Computed values

Calculations on Ti5MoCo4 (P4/mmm) (+0.75% biaxial strain in the (110) plane) with vdW-DF-cx yield a density of states N(E) averaged over approximately E_F ± 0.2 eV of 1.062 states/eV per atom.